VIr2 (space group I4_1/amd), (101) surface plane, film 11.2 angstroms in thickness
functional: vdW-DF2
workfunction: 5.00 eV

ZrPdIn2 (space group P4/mmm), (110) surface plane, film 6.8 angstroms in thickness
functional: r²SCAN
workfunction: 4.16 eV

YScIrZn, (110) film, thickness ≈ 10 Å, Lu substituted for the outermost Sc
functional: PBEsol
workfunction: 3.39 eV

ZrTi4Ir (space group C2/m), (100) surface, 12.1 Å film
functional: r²SCAN
workfunction: 3.49 eV

Zr2MoAu (space group P4/mmm), (110) surface plane, film 9.6 angstroms in thickness
functional: r²SCAN+SOC
workfunction: 4.16 eV

Zr4IrGa (space group I422), (100) surface, 13.2 Å film
functional: r²SCAN
workfunction: 3.27 eV

Zr2Si (space group I4/mmm), (001) surface plane, film 7.6 angstroms in thickness
functional: mTASK
workfunction: 2.19 eV

NiAs-type AlP (space group P63/mmc), (10-10) surface, 18.6 Å film
functional: HSE06
workfunction: 6.09 eV

Ir2Si (space group Pnma), (100) surface plane, film 13.1 angstroms in thickness
functional: PBEsol
workfunction: 5.01 eV

CoNi5 (space group P4/mmm), (101) surface plane, film 9.5 angstroms in thickness
functional: PBEsol
workfunction: 4.72 eV

CrSi2 (space group Fddd), (001) surface plane, film 10.5 angstroms in thickness
functional: r²SCAN
workfunction: 4.20 eV
expt.: CrSi2 (C40, P6222): work function = 3.9 eV

Hf3IrAu2Al3 (space group P-62m), (10-10) surface plane, film 5.8 angstroms in thickness
functional: PBEsol
workfunction: 3.70 eV